Computed values

- SnSiTe3 (P-31m, trigonal): BEEF-vdW ΔEf -0.16 eV per atom